ordered W$_{0.5}$Mo$_{0.5}$O$_3$ (Pmm2) by PBEsol (remark: doubtful: the gap is so narrow that the bands may be inverted) → electron band mass 0.22 mₑ
LaLiO$_9$SrZr$_3$ (P3m1) by PBE → electron band mass 1.30 mₑ
magnesium zinc selenide MgZn$_2$Se$_3$ (P3m1) by PBEsol → electron band mass 0.11 mₑ
InI (indium(I) iodide), freestanding sheet by PBE → electron band mass 0.24 mₑ
cesium niobium oxide Cs$_3$NbO$_8$ (I-42m) by PBE → electron band mass 1.92 mₑ
Y3CF5 (P-62m), at 6 GPa by GLLB-SC → electron band mass 0.52 mₑ
MgCd2Zn3O6 (Cm) by PBEsol → electron band mass 0.12 mₑ
NaLaTi2O6 (I-42m), at 8 GPa by optB88-vdW (remark: doubtful) → electron band mass 0.68 mₑ
Hf3N4 (I-43d) by PBEsol → electron band mass 0.55 mₑ
Sn2SO5 (C2/m), on the lattice of Pb2SO5 by SCAN → electron band mass 0.60 mₑ
PbZrO$_3$ (PZO) (Amm2), under biaxial strain of +1% in the (001) plane by LDA → electron band mass 0.33 mₑ
Nb$_2$O$_{10}$SbTa (Pm) by optB86b-vdW → electron band mass 0.69 mₑ
YAlO$_3$ (yttrium orthoaluminate) (Imma), +2% (001) biaxial strain, out-of-plane dimension fixed by PBEsol → electron band mass 0.81 mₑ
cesium sodium gold chloride Cs$_2$NaAuCl$_6$ (I4/mmm), under 1.5 GPa by PBE → electron band mass 1.31 mₑ
C$_2$SiTi (P3m1), under biaxial strain of +1.5% in the (0001) plane by optB88-vdW → electron band mass 0.88 mₑ
AgCuSe (copper silver selenide) (Cmcm) by mBJ → electron band mass 1.39 mₑ
tin cadmium oxide SnCdO$_2$ (P4mm), lattice fixed to that of SnZnO$_2$ by PBE+D3(BJ) → electron band mass 0.34 mₑ
barium lead tin oxide BaPbSn$_2$O$_6$ (P4/mmm) by r2SCAN → electron band mass 0.25 mₑ
strontium scandium niobium oxide Sr$_4$ScNbO$_8$ (C2/m) by PBE (remark: doubtful) → electron band mass 0.75 mₑ
potassium tantalum niobium oxide K$_2$TaNbO$_6$ (P4mm), under biaxial strain of +2% in the (001) plane by PBEsol (remark: doubtful) → electron band mass 0.42 mₑ
In4GaAlP6 (Cm) by PBE → electron band mass 0.07 mₑ
ordered Ga$_{0.875}$Al$_{0.125}$P (P-4m2), under biaxial strain of +2.4% in the (001) plane by PBEsol+D3(BJ) → electron band mass 0.32 mₑ
barium iron titanium oxide BaFe$_2$TiO$_6$ (R3), uniaxially strained by -1% along [0001] by r2SCAN (remark: doubtful) → electron band mass 5.15 mₑ
AlGa$_2$InN$_6$Y$_2$ (P1), under biaxial strain of +0.8% in the (001) plane by r2SCAN → electron band mass 0.36 mₑ